At the r2SCAN level, a substitutional rubidium impurity at the barium site (12-fold site) in Ba₄As (R3̄m) (sublattice concentration 1/28) shows a unit-cell parameter a of 9.293 angstrom, a lattice parameter c of 11.38 angstrom, a ⟨d⟩ from the doped site to its 12 NNs of 4.684 angstrom and a relative change in volume per atom of 0.313 %. At the r2SCAN level, a (010) slab of Ga₂CoMg (about 7 Å thick, orientation given in the ordered crystal's axes, with tin in place of the outermost gallium) shows an E_vac − EF of 4.7 eV. According to r2SCAN, a neutral Ga vacancy in Mg5Ga4Al4 (P-1) (26-atom cell) has a mean density of states in a window of roughly ±0.4 eV centred on EF of 0.377 states/eV per atom. According to HSE06, MoAsP (P1) (remark: doubtful: it includes the strain energy of another functional's geometry) has a mixing energy relative to MoP₂ and MoAs₂ in the Cmc21 structure of 24.07 meV atom⁻¹. According to PBEsol, the (110) surface of TaNbMoCr (F-43m) (4.4 Å film) has a γ_surf of 2.9 J/m2. According to r2SCAN, the (110) surface of SnGe2 (Imma) (9.9 Å film, hydrogen-capped) has a valence band maximum below the vacuum level of 4.8 eV. According to HISS, a (001) film of Au2Cu (about 11 Å thick) has a theoretical energy band gap of 0.0 eV. According to HSE12s+SOC, Al₄Cu₄Mo₃ (Cm) has a mean density of states in a window of roughly ±0.4 eV centred on EF of 0.345 states/eV per atom. At the TM level, a substitutional zirconium impurity at the titanium site in Al₅NiTi (R3m) (sublattice concentration 1/4) shows a mean density of states in a window of roughly ±0.4 eV centred on EF of 0.518 states/eV per atom. At the r2SCAN+rVV10 level, a neutral lead vacancy (site 2 of 2) in Cd₂Pb₄Se₅Te (P3̄m1) (36 atoms per supercell, pure elements as reference) shows a formation enthalpy of 2.3 eV. According to r2SCAN, a neutral tantalum vacancy in RuTaP (Pnma) (supercell size: 24 atoms) has a mean density of states in a window of roughly ±0.4 eV centred on EF of 0.462 states/eV per atom. At the PBEsol level, a substitutional platinum impurity at the nickel site in a sheet of NiS₂ (sublattice concentration 1/8) shows a substitution energy of 0.0 eV.